Within HSE, the bismuth-carbon pair (Bi_Ge–C_Ge) in germanium (at the measured lattice, charge 0, spin 1/2, about C3v symmetry, nucleus: Ge with 3 Ge at 2.43 Å and 1 Bi at 2.72 Å, 4.47 Å from the atom with the most spin, mean of 3 alike) (remark: the isotropic part lacks core polarization) is found to have a ⁷³Ge Fermi contact hyperfine interaction of -18.6 MHz and a b(⁷³Ge) (hyperfine tensor with A∥ = a + 2b) of -3.79 MHz.